{"compound": "Co2Cs3F9", "space_group": "C2/c", "method": "r²SCAN+U shifted to the HSE06 gap", "refractive index at long wavelengths": 1.56, "electronic permittivity": 2.42, "refractive index at 589 nm": 1.57, "birefringence at long wavelengths": 0.033, "birefringence at 589 nm": 0.037, "Abbe number": 40}
{"compound": "NaGeTaO5", "space_group": "C2/c", "method": "r²SCAN shifted to the HSE06 gap", "refractive index at long wavelengths": 1.87, "electronic permittivity": 3.49, "refractive index at 589 nm": 1.90, "birefringence at long wavelengths": 0.091, "birefringence at 589 nm": 0.103, "Abbe number": 35}
{"compound": "CaBa2Po3", "space_group": "P-3m1", "method": "r²SCAN shifted to the HSE06 gap + spin-orbit coupling", "refractive index at long wavelengths": 2.65, "electronic permittivity": 7.00, "refractive index at 589 nm": 3.21, "birefringence at long wavelengths": 0.015, "birefringence at 589 nm": 0.047, "onset of direct absorption at 1 per μm [eV]": 1.83}
{"compound": "Cr2MnAg2S6", "space_group": "C2/m", "method": "r²SCAN shifted to the HSE06 gap", "refractive index at long wavelengths": 3.03, "electronic permittivity": 9.21, "refractive index at 589 nm": 3.15, "birefringence at long wavelengths": 0.209, "birefringence at 589 nm": 0.958, "onset of direct absorption at 1 per μm [eV]": 1.41}
{"compound": "RbScS2", "space_group": "R-3m", "method": "r²SCAN shifted to the HSE06 gap", "refractive index at long wavelengths": 2.24, "electronic permittivity": 5.01, "refractive index at 589 nm": 2.36, "birefringence at long wavelengths": 0.121, "birefringence at 589 nm": 0.161, "Abbe number": 13}
{"compound": "CaCs3Ge2Br9", "space_group": "P-3m1", "method": "r²SCAN+rVV10 shifted to the HSE06 gap", "refractive index at long wavelengths": 2.08, "electronic permittivity": 4.35, "refractive index at 589 nm": 2.23, "birefringence at long wavelengths": 0.010, "birefringence at 589 nm": 0.017, "Abbe number": 8.0}
{"compound": "BiTm2Tl3Se6", "space_group": "C2/m", "method": "r²SCAN+rVV10 shifted to the HSE06 gap", "refractive index at long wavelengths": 3.07, "electronic permittivity": 9.40, "refractive index at 589 nm": 3.66, "birefringence at long wavelengths": 0.102, "birefringence at 589 nm": 0.200, "onset of direct absorption at 1 per μm [eV]": 2.11}
{"compound": "NiTlRbBr6", "space_group": "P312", "method": "r²SCAN+U+rVV10 shifted to the HSE06 gap", "refractive index at long wavelengths": 1.96, "electronic permittivity": 3.83, "refractive index at 589 nm": 2.08, "birefringence at long wavelengths": 0.083, "birefringence at 589 nm": 0.131, "onset of direct absorption at 1 per μm [eV]": 2.79}